Calculated properties

PET-OMat-S (machine-learned potential) gives Ti4AuC2As [P-6m2] a ΔEf of -0.81 eV atom⁻¹.
PBEsol gives the rubidium potassium copper arsenide Rb3K2CuAs2 [R-3m] a ΔEf of -0.30 eV atom⁻¹.
PBEsol predicts that the hafnium iridium aluminum silicide Hf3IrAl3Si2 [P-62m] has a ΔEf of -0.74 eV atom⁻¹.
optB86b-vdW predicts that the titanium osmium ruthenium silicide Ti2Os3RuSi2 [Pn-3m] (remark: doubtful: it includes the strain energy of another functional's geometry) has a ΔEf of -0.69 eV atom⁻¹.